DFT results

r2SCAN on HSE06 geometries predicts that a defect pair of a gallium-site vacancy and a hydrogen interstitial in zinc-blende gallium arsenide (charge 0, spin 1, about Cs symmetry, nucleus: As with 4 Ga at 2.45 to 2.47 Å, 4.06 Å from the atom with the most spin, mean of 2 alike) (remark: the ground state is unsure; the isotropic part lacks core polarization; in a test radical the isotropic part was over 25% off the all-electron value) has an isotropic part of the ⁷⁵As hyperfine interaction of 10.4 MHz and a ⁷⁵As anisotropic hyperfine constant b (A∥ = a + 2b) of 9.49 MHz.